Simulation summary

Formula  Space group  Method  Result
ThIr3B2  P6/mmm, hexagonal  r2SCAN+rVV10  saturation magnetisation μ_0M_s 0.03 T; magnitude of the spin polarization at the Fermi level 10 %; magnetic energy difference ΔE = E_other − E_FM (lowest-energy other order) 5 meV per magnetic atom
TiFeSi  P-62m  r²SCAN  saturation magnetisation μ_0M_s 0.14 T; magnitude of the spin polarization at the Fermi level 29 %